First-principles data

formula & space group & case & theory & remark & result & observed \\
\hline
NaLaZr$_2$O$_6$ & Fm$\bar{3}$m, #225 & - & r²SCAN & doubtful & directionally averaged hole effective mass (harmonic mean) 1.474 m₀ & - \\
h-BN & - & uniaxially strained by -1% along [11$\bar{2}$0] & LDA & doubtful & directionally averaged hole effective mass (harmonic mean) 0.910 m₀ & - \\
In$_{4}$S$_{2}$SeTe & - & nanosheet & GLLB-SC & - & directionally averaged hole effective mass (harmonic mean) 0.295 m₀ & - \\
Ba$_2$ZrTiO$_6$ & P4/mmm, #123 & - & PBE & doubtful & directionally averaged hole effective mass (harmonic mean) 1.270 m₀ & - \\
CdPbTe$_2$ & P3m1, #156 & - & r²SCAN & doubtful & directionally averaged hole effective mass (harmonic mean) 0.460 m₀ & - \\
SnCSi2O8 & Cmmm & - & PBEsol & doubtful & directionally averaged hole effective mass (harmonic mean) 1.848 m₀ & - \\
ScTaO$_4$ & Cmc2$_1$, #36 & - & r²SCAN & doubtful & directionally averaged hole effective mass (harmonic mean) 1.509 m₀ & - \\
BaSrSb$_4$O$_{12}$ & P2/m, #10 & (001) biaxial strain, ε = -1.5% & PBE & doubtful & directionally averaged hole effective mass (harmonic mean) 2.886 m₀ & - \\
cubic perovskite BaTiO$_3$ & - & +1.8% [001]/[110] shear strain & MS2 & doubtful & directionally averaged hole effective mass (harmonic mean) 1.163 m₀ & - \\
Zn$_2$HfSnO$_6$ & R3, #146 & - & optB86b-vdW+U & doubtful & directionally averaged hole effective mass (harmonic mean) 1.905 m₀ & - \\
CaCrO$_4$ & I4$_1$/amd, #141 & (001) biaxial strain, ε = +1.5% & revPBE & doubtful & directionally averaged hole effective mass (harmonic mean) 5.715 m₀ & - \\
NaSbF6 & Fm-3m & - & RPBE & doubtful & directionally averaged hole effective mass (harmonic mean) 5.255 m₀ & - \\
TiO$_2$ & P3$_1$21, #152 & uniaxially strained by +1% along [11$\bar{2}$0] & PBE+U & doubtful & directionally averaged hole effective mass (harmonic mean) 1.737 m₀ & unstrained TiO2 (anatase, I41/amd): hole mass 0.8 m_e (298 K) \\
Pb$_4$Sn$_2$S$_4$TeSe & Amm2, #38 & (001) biaxial strain, ε = +1% & PBE & - & directionally averaged hole effective mass (harmonic mean) 0.447 m₀; strain energy 1.252 meV/atom; mean biaxial stress (tension positive) 0.678 GPa & - \\
chalcopyrite MgSiP$_2$ & - & - & PBE & - & directionally averaged hole effective mass (harmonic mean) 0.345 m₀ & - \\
Ga$_3$AlP$_4$ & Pmm2, #25 & uniaxially strained by -3% along [001] & PBE+D3(BJ) & - & directionally averaged hole effective mass (harmonic mean) 0.256 m₀; strain energy 5.073 meV/atom; axial stress under uniaxial loading (tensile positive) -2.515 GPa & - \\